Computed values

| Formula | System | Method | Remark | Result |
|---|---|---|---|---|
| InGaZnO₄ quenched into the amorphous state at 270 K ps⁻¹ | Ga atom (bonded to 4 O; 3.31 Å from the defect) at an O vacancy (charge 0; the missing O was bonded to 2 In, 1 Ga and 1 Zn; nearest metals Ga at 1.5 Å, Zn at 2.2 Å, In at 2.3 Å, In at 2.8 Å and Ga at 3.3 Å) | LAK on r2SCAN geometries | such values missed their lab check; a learned potential made the glass | C_Q(⁷¹Ga) 15.7 MHz |
| non-crystalline Ga₂O₃ | Ga atom (bonded to 5 O at 1.85 to 2.25 Å), undefected host, quenched structure no. 4 | HSE06 on r2SCAN geometries | such values missed their lab check; a learned potential made the glass | C_Q(⁷¹Ga) -18.4 MHz |
| amorphous Ga-Zn oxide (Ga:Zn = 5:1) | Ga atom (bonded to 4 O; 3.83 Å from the defect) at an O vacancy holding one H (charge -1; as H on metal; the missing O was bonded to 2 Ga and 1 Zn; nearest metals Ga at 1.2 Å, Ga at 1.8 Å, Zn at 2.5 Å, Ga at 3.3 Å and Ga at 3.3 Å) | LAK on r2SCAN geometries | such values missed their lab check; a learned potential made the glass; metals trap two of the electrons, and in HSE06 such forms are almost never as stable as charge +1 | C_Q(⁷¹Ga) 16.5 MHz |
| In-Ga-O in the amorphous phase (In:Ga at. ratio 1:5) | Ga atom (bonded to 4 O; 3.65 Å from the defect) at an O vacancy (charge +2; the missing O was bonded to 3 Ga; nearest metals Ga at 2.1 Å, Ga at 2.6 Å, Ga at 2.7 Å, Ga at 3.1 Å and Ga at 3.4 Å) | HSE06 on r2SCAN geometries | such values missed their lab check; a learned potential made the glass; includes a lasting rearrangement of the glass | C_Q(⁷¹Ga) -12.7 MHz |
| amorphous In-Ga-Zn oxide (In:Ga:Zn = 1:2:1) | Ga atom (bonded to 4 O at 1.81 to 1.88 Å), defect-free, quenched sample 4 | LAK on r2SCAN geometries | such values missed their lab check; a learned potential made the glass | C_Q(⁷¹Ga) 12.2 MHz |
| Ga-Zn-O in the amorphous phase (Ga:Zn at. ratio 1:2) | Ga atom (bonded to 4 O at 1.82 to 1.89 Å), undefected host, quenched structure no. 1 | LAK on r2SCAN geometries | such values missed their lab check; a learned potential made the glass | C_Q(⁷¹Ga) 20.8 MHz |
| amorphous mixed oxide of indium, gallium and zinc in the atomic proportions 3:1:2 | Ga atom (bonded to 5 O at 1.84 to 2.24 Å), undefected host, quenched structure no. 4 | r2SCAN | such values missed their lab check; a learned potential made the glass | C_Q(⁷¹Ga) 23.2 MHz; asymmetry ηQ of the quadrupole coupling tensor 0.15 |
| amorphous mixed oxide of indium, gallium and zinc in the atomic proportions 2:2:1 | Ga atom (bonded to 4 O at 1.81 to 1.89 Å) (the lower in coupling of 2 such), undefected host, quenched structure no. 6 | r2SCAN with semicore states | such values missed their lab check; a learned potential made the glass | C_Q(⁷¹Ga) 17.2 MHz |
| Ga-Zn-O in the amorphous phase (Ga:Zn at. ratio 2:1) | Ga atom (bonded to 4 O; to 5 O without the defect; 2.99 Å from the defect) at an O vacancy holding two H (charge +2; as one H on metal and a hydroxyl; the missing O was bonded to 3 Ga; nearest metals Ga at 1.6 Å, Ga at 2.0 Å, Ga at 2.7 Å, Ga at 3.4 Å and Ga at 3.4 Å) | r2SCAN | such values missed their lab check; a learned potential made the glass; includes a lasting rearrangement of the glass; the sign means little, as η is near 1 | C_Q(⁷¹Ga) -15.9 MHz; asymmetry ηQ of the quadrupole coupling tensor 0.91 |
| In-Ga-O in the amorphous phase (In:Ga at. ratio 1:1) | Ga atom (bonded to 4 O; 3.99 Å from the defect) at interstitial H (charge +1; as a hydroxyl; nearest metals Ga at 2.4 Å, In at 2.6 Å, Ga at 2.9 Å, In at 3.0 Å and In at 3.2 Å) | HSE06 on r2SCAN geometries | such values missed their lab check; a learned potential made the glass | C_Q(⁷¹Ga) -19.5 MHz |
| Ga-Zn-O in the amorphous phase (Ga:Zn at. ratio 1:5) | Ga atom (bonded to 4 O; 3.11 Å from the defect) at an O vacancy (charge +2; the missing O was bonded to 4 Zn; nearest metals Zn at 1.9 Å, Zn at 2.4 Å, Zn at 2.7 Å, Zn at 2.8 Å and Ga at 3.1 Å) | LAK on r2SCAN geometries | such values missed their lab check; a learned potential made the glass; includes a lasting rearrangement of the glass | C_Q(⁷¹Ga) -17.3 MHz |
| amorphous mixed oxide of indium, gallium and zinc in the atomic proportions 2:1:3 | Ga atom (neighbours O at 1.84, 1.85 and 1.86 Å; H at 1.61 Å; nearest metal In at 3.03 Å; 1.61 Å from the defect) at an O vacancy holding two H (charge 0; as two H on metals; the missing O was bonded to 1 In, 1 Ga and 2 Zn; nearest metals Ga at 1.9 Å, Zn at 2.1 Å, Zn at 2.1 Å, In at 2.4 Å and Zn at 3.3 Å) | r2SCAN | such values missed their lab check; a learned potential made the glass | C_Q(⁷¹Ga) 14.2 MHz; asymmetry ηQ of the quadrupole coupling tensor 0.75 |
| amorphous mixed oxide of indium, gallium and zinc in the atomic proportions 4:2:3 | Ga atom (bonded to 5 O; 3.98 Å from the defect) at an O vacancy holding two H (charge +2; as one H on metal and a hydroxyl; the missing O was bonded to 3 In; nearest metals In at 2.0 Å, In at 2.2 Å, In at 2.2 Å, Ga at 3.0 Å and Zn at 3.1 Å) | r2SCAN | such values missed their lab check; a learned potential made the glass | C_Q(⁷¹Ga) 15.3 MHz; asymmetry ηQ of the quadrupole coupling tensor 0.65 |
| amorphous mixed oxide of indium, gallium and zinc in the atomic proportions 1:4:1 | Ga atom (bonded to 5 O; to 6 O without the defect; 2.52 Å from the defect) at interstitial H (charge +1; as a hydroxyl; nearest metals Ga at 2.5 Å, Ga at 2.5 Å, Ga at 2.7 Å, Ga at 2.7 Å and Ga at 2.8 Å) | r2SCAN | such values missed their lab check; a learned potential made the glass | C_Q(⁷¹Ga) 16.7 MHz; asymmetry ηQ of the quadrupole coupling tensor 0.25 |
| amorphous mixed oxide of indium, gallium and zinc in the atomic proportions 1:1:2 | Ga atom (bonded to 4 O; 3.74 Å from the defect) at interstitial H (charge +1; as a hydroxyl; nearest metals Zn at 2.4 Å, Zn at 2.6 Å, Zn at 2.9 Å, In at 2.9 Å and In at 3.4 Å) | LAK on r2SCAN geometries | such values missed their lab check; a learned potential made the glass | C_Q(⁷¹Ga) -12.1 MHz |